Calculated properties

DFT-LDA gives ZnSnP2 (Aem2) a total energy with respect to the I4̄2d-ordered phase of 26.39 meV/atom.

PET-OMAD-S (machine-learned potential) predicts that InAgS₂ (Ama2) has a total energy with respect to the I4̄2d-ordered phase of 44.11 meV/atom.

PET-OMat-S (machine-learned potential) gives ordered Mg₀.₅Cd₀.₅Se (Amm2) a total energy with respect to the I4̄2d-ordered phase of 1.393 meV/atom.

DFT-LDA predicts that GaAgS₂ (Amm2) (remark: doubtful: it includes the strain energy of another functional's geometry) has a total energy with respect to the I4̄2d-ordered phase of 134.6 meV/atom.

PBE+U predicts that ZnSiP₂ (Pmn2₁) (remark: doubtful: it includes the strain energy of another functional's geometry) has a total energy with respect to the I4̄2d-ordered phase of 75.23 meV/atom.